Computed values

[PBEsol] Mn2Co2Pt2AlGa [Pmn21], 2 + 2 superlattice: mean Ga–neighbor distance (8 nearest neighbors) = 2.567 Å